Computed values

Ta$_2$IrS$_6$ (C2/m); r²SCAN+rVV10; V$_{zz}$ at the Ir nucleus 11.6 ×10²¹ V/m²; EFG asymmetry parameter η at the Ir site 0.05; abs(C$_Q$) for Ir 229 MHz; highest-frequency Ir NQR line 115 MHz
Hg(ClO$_3$)(OH) (Pbcm); r²SCAN+rVV10; V$_{zz}$ at the Hg nucleus -51.3 ×10²¹ V/m²; EFG asymmetry parameter η at the Hg site 0.21; abs(C$_Q$) for Hg 480 MHz; highest-frequency Hg NQR line 242 MHz
Y3RhPt2In2Sn (Amm2); r2SCAN; V$_{zz}$ at the Pt nucleus 41.9 ×10²¹ V/m²; EFG asymmetry parameter η at the Pt site 0.06
Y$_3$Mg$_3$Pd$_2$Pt (P-62m); r2SCAN; V$_{zz}$ at the Pt nucleus 8.81 ×10²¹ V/m²; EFG asymmetry parameter η at the Pt site 0.00
NbRuRhAu (Pmmm); r2SCAN; V$_{zz}$ at the Au nucleus 3.20 ×10²¹ V/m²; EFG asymmetry parameter η at the Au site 0.66
TlBa$_3$IrO$_6$ (R-3c); r2SCAN; V$_{zz}$ at the Ir nucleus 15.5 ×10²¹ V/m²; EFG asymmetry parameter η at the Ir site 0.00; abs(C$_Q$) for Ir 307 MHz; highest-frequency Ir NQR line 153 MHz
YAlIrO$_6$ (P-31c); r2SCAN; V$_{zz}$ at the Ir nucleus 5.24 ×10²¹ V/m²; EFG asymmetry parameter η at the Ir site 0.18; abs(C$_Q$) for Ir 103 MHz; highest-frequency Ir NQR line 52.0 MHz
Y$_4$PtIn$_3$ (P4/mmm); r2SCAN; V$_{zz}$ at the Pt nucleus 3.98 ×10²¹ V/m²; EFG asymmetry parameter η at the Pt site 0.00
Nb2RhAu (P4/mmm); r2SCAN; V$_{zz}$ at the Nb nucleus 0.38 ×10²¹ V/m²; EFG asymmetry parameter η at the Nb site 0.24; abs(C$_Q$) for Nb 2.97 MHz; highest-frequency Nb NQR line 0.492 MHz
CaRuIrB2 (calcium ruthenium iridium boride) (I-4m2); r2SCAN; V$_{zz}$ at the Ir nucleus 41.5 ×10²¹ V/m²; EFG asymmetry parameter η at the Ir site 0.00; abs(C$_Q$) for Ir 819 MHz; highest-frequency Ir NQR line 409 MHz
HfZr2AuN (hafnium zirconium gold nitride) (P4/mmm); r2SCAN; V$_{zz}$ at the Hf nucleus -35.3 ×10²¹ V/m²; abs(C$_Q$) for Hf 2876 MHz; highest-frequency Hf NQR line 616 MHz
Mg3TiIr2 (Fd-3m); r2SCAN; V$_{zz}$ at the Ir nucleus -7.77 ×10²¹ V/m²; EFG asymmetry parameter η at the Ir site 0.00; abs(C$_Q$) for Ir 153 MHz; highest-frequency Ir NQR line 76.6 MHz
La$_4$CoCu$_2$ (C2/m); r2SCAN; V$_{zz}$ at the Co nucleus 8.03 ×10²¹ V/m²; EFG asymmetry parameter η at the Co site 0.07; abs(C$_Q$) for Co 81.6 MHz; highest-frequency Co NQR line 17.5 MHz; V$_{zz}$ at the Cu nucleus 5.09 ×10²¹ V/m²; EFG asymmetry parameter η at the Cu site 0.78
Pd8AuAl2 (C2/m); r2SCAN; V$_{zz}$ at the Au nucleus -4.70 ×10²¹ V/m²; EFG asymmetry parameter η at the Au site 0.74; abs(C$_Q$) for Au 62.1 MHz; highest-frequency Au NQR line 33.8 MHz
Ca$_2$IrAl (R3m); r²SCAN+rVV10; V$_{zz}$ at the Ir nucleus 5.28 ×10²¹ V/m²; EFG asymmetry parameter η at the Ir site 0.00; abs(C$_Q$) for Ir 104 MHz; highest-frequency Ir NQR line 52.1 MHz
TiAuAl (P6$_3$/mmc); r2SCAN; V$_{zz}$ at the Au nucleus 15.6 ×10²¹ V/m²; EFG asymmetry parameter η at the Au site 0.01